According to r²SCAN, the (110) surface of TiNbRu2 in P4/mmm (8.6 Å film) has a vacuum work function of 4.53 eV.
According to PBEsol, the (11-20) hexagonal Y$_{2}$O$_{2}$S surface (t$_{film}$ = 7.5 Å) has a CBM depth below vacuum of 2.01 eV.
At the PW91 level, the V$_{\mathrm{Mn}}^{0}$ defect in MnBaO$_{3}$ in #186 (calculated in a cell of 30 atoms) shows a M$_{tot}$ per cell of 11 μB and a largest local magnetic moment (spin contribution) of 2.618 μB.
According to LDA, the V$_{\mathrm{N}}^{0}$ defect (site 8 of 8) in Ge$_{2}$SiN$_{4}$ in #6 (calculated in a cell of 28 atoms) (remark: doubtful) has a M$_{tot}$ per cell of 0.243 μB and a largest local magnetic moment (spin contribution) of 0.050 μB.